Within Stillinger-Weber (force field), Cd6S3SeTe2 (P3m1) is found to have a lowest optical phonon at the zone centre (negative if imaginary) of 32.60 cm⁻¹. Within PBEsol, gamma''-iron mononitride (-2.4% biaxial strain parallel to (001)) is found to have a lowest optical phonon at the zone centre (negative if imaginary) of 664.1 cm⁻¹. Within MACE-MPA-0 (machine-learned potential), fluorite-type PtSn2 (Fm-3m, No. 225) is found to have a lowest optical phonon at the zone centre (negative if imaginary) of 108.9 cm⁻¹. Within LDA, wurtzite ZnSe (P63mc) is found to have a lowest optical phonon at the zone centre (negative if imaginary) of 52.79 cm⁻¹. Within MEAM (force field), 2H-silicon carbide (+2.4% biaxial strain parallel to (10-10)) is found to have a lowest optical phonon at the zone centre (negative if imaginary) of 274.2 cm⁻¹. Within MACE-MPA-0 (machine-learned potential), ordered Ba0.5Sr0.5ZrO3 (I-42m, No. 121) is found to have a lowest optical phonon at the zone centre (negative if imaginary) of -61.30 cm⁻¹. Within SevenNet-0 (machine-learned potential), Bi4PO4I (C2/m, No. 12) is found to have a lowest optical phonon at the zone centre (negative if imaginary) of -43.82 cm⁻¹. hcp yttrium was studied in PBEsol, where its lowest optical phonon at the zone centre (negative if imaginary) equals 89.51 cm⁻¹.